Calculations on Cu substituting for Pd in BaPdGa6 (P4/mmm) (1 in 4) with rev-vdW-DF2 yield an electronic DOS in a window of about ±0.4 eV centered on the Fermi energy of 0.315 states/eV per atom.
With PET-OMAD-S (machine-learned potential), we obtain for a (110)-oriented surface of ordered Hf₀.₅Zr₀.₅Ag (P4mm) (t_film = 7.3 Å) a specific surface energy of 1.67 J m⁻².